DFT results

Within r2SCAN+rVV10, P42/nmc-phase Hf₀.₅Zr₀.₅O₂ whose cation sites are 6.25% Na and whose O sites are 4.69% vacant, the vacancies compensating the dopant (zero stress, one Hf₁₅Zr₁₅Na₂O₆₁ special quasirandom structure (SQS)) (remark: the tetragonal cell is distorted, and is tetragonal only on average) is found to have an effective coordination number of Na of 5.9, a mean bond length of Na of 2.372 Å, an effective coordination number of Hf of 6.5, a mean bond length of Hf of 2.125 Å, an effective coordination number of Zr of 6.8 and a mean bond length of Zr of 2.154 Å. Within r2SCAN+rVV10, the 8-formula-unit perovskite BaTiO₃ cell containing 2 Na in place of Ba and 1 vacant O site (lowest-energy configuration found, zero stress, space group Pm) (remark: not checked against measurements) is found to have an effective coordination number of Na of 10.0, a largest displacement of Na from its ideal site of 0.25 Å, a mean bond length of Ti of 1.923 Å, a shortest bond of Ti of 1.798 Å, an effective coordination number of Ti of 4.9 and a largest displacement of Ti from its ideal site of 0.34 Å.